PBE0-D3(BJ)//ωB97X-D3(BJ) run on gas-phase dissociative ionization e⁻ + BCl(NMe2)2 → B(NMe2)2 + Cl⁺ + 2 e⁻ (remark: not checked against measurements) finished: thermochemical threshold energy at 0 K = 18.11 eV
r2SCAN-D4//ωB97X-D3(BJ) run on gas-phase DEA channel CH₂FCH₂F + e⁻ → CH₂FCH₂⁻ (as loosely bound fragments) + F, parent molecule: 1,2-difluoroethane (remark: not checked against measurements) finished: thermochemical threshold energy at 0 K = 3.04 eV
PBE0-D3(BJ)//ωB97X-D3(BJ) run on gas-phase dissociative ionization e⁻ + InHEt2 → InEt2 + H⁺ + 2 e⁻ (remark: not checked against measurements) finished: thermochemical threshold energy at 0 K = 16.48 eV
r2SCAN-D4//ωB97X-D3(BJ) run on OH⁻ + Cr(OH) fragmentation channel in DEA to gaseous Cr(OH)₂ (remark: not checked against measurements) finished: thermochemical threshold energy at 0 K = 2.43 eV
PBE0-D3(BJ)//ωB97X-D3(BJ) run on dissociative electron attachment to gas-phase PHCl₂ yielding Cl⁻ and PHCl (remark: not checked against measurements) finished: thermochemical threshold energy at 0 K = -0.21 eV
PBE0-D3(BJ)//ωB97X-D3(BJ) run on gas-phase dissociative ionization e⁻ + nBuOH → CH2CH2OH⁺ (rearranged) + C2H5 + 2 e⁻, parent molecule: 1-butanol finished: thermochemical threshold energy at 0 K = 9.99 eV
B2GP-PLYP-D3(BJ)//ωB97X-D3(BJ) run on dissociative ionization of gaseous GeBrI₂ into GeBrI + I⁺ + 2 e⁻ by electron impact (remark: not checked against measurements) finished: thermochemical threshold energy at 0 K = 11.30 eV
ωB97M-V//ωB97X-D3(BJ) run on gas-phase dissociative ionization e⁻ + AlCl(NMe2)2 → AlCl(NMe2)⁺ + NMe2 + 2 e⁻ (remark: not checked against measurements) finished: thermochemical threshold energy at 0 K = 10.96 eV
r2SCAN-D4//ωB97X-D3(BJ) run on gas-phase ion-pair formation e⁻ + SiCpH2 → SiCpH⁺ + H⁻ + e⁻ (remark: not checked against measurements) finished: thermochemical threshold energy at 0 K = 8.90 eV
ωB97M-V//ωB97X-D3(BJ) run on the gas-phase dissociative electron attachment e⁻ + AlF(NH2) → Al(NH2) + F⁻ (remark: not checked against measurements) finished: thermochemical threshold energy at 0 K = 1.39 eV
r2SCAN-D4//ωB97X-D3(BJ) run on dissociative attachment (e + Ta(SH) → SH⁻ + Ta, gas phase) (remark: not checked against measurements; a ground state's spin is unsure; an atom's spin-orbit lowering may be too small) finished: thermochemical threshold energy at 0 K = 1.41 eV
PBE0-D3(BJ)//ωB97X-D3(BJ) run on the gas-phase dissociative ionization e⁻ + Hf(MeCp) → Hf⁺ + MeCp + 2 e⁻ (remark: not checked against measurements; an atom's spin-orbit lowering may be too small) finished: thermochemical threshold energy at 0 K = 10.79 eV